First-principles data

According to PBEsol, NbO4Sc [P-4m2, #115] has a formation enthalpy of -3.06 eV/atom.